{"formula": "Sr3Ga3TaSi2O14", "sg": "P321", "case": "(20-21) surface", "xc": "r2SCAN", "surface energy σ [J m-2]": 1.2}